formula, case, theory, remark, σn(T = 300 K) for direct multiphonon capture of an electron at a defect of charge +1 [cm²], σn(T = 150 K) for direct multiphonon capture of an electron at a defect of charge +1 [cm²], σn(T = 450 K) for direct multiphonon capture of an electron at a defect of charge +1 [cm²], "nonradiative electron capture coefficient at room temperature, direct multiphonon emission, for a center initially in charge state +1 [cm³/s]", "activation energy of the electron capture cross-section near 300 K, charge state +1 [eV]"
wurtzite GaN, "Si_{Ga}–V_{N} complex, net spin 1 μB at charge +1 and 0 μB at charge 0", HSE06 + one-dimensional multiphonon theory, "the pair isn't bound at some charges; other routes probably dominate; such values missed their lab check badly, and real capture can be far faster", 4.4e-17, 1.6e-17, 5.9e-17, 1.1e-09, 0.03